Calculated properties

At the HISS level, a Si dangling bond with three N back-bonds and added CH3 near the Si3N4 interface on the polar faces of GaN (Si3N4/GaN interface #2 (N-polar, (000-1)), 1.0 Å on the amorphous Si3N4 side) (remark: one site in one model; the site was built around H, so may be tight; a lower structure may be missing; not checked against measurements) shows a passivation reaction energy (negative if exothermic) exchanging atoms with graphite and H2 molecules (Fermi level at mid-gap of GaN) of -0.44 eV and a reaction energy of passivation by CH4 with 1/2 H2 released (negative if exothermic), E_F at mid-gap of GaN of 1.01 eV.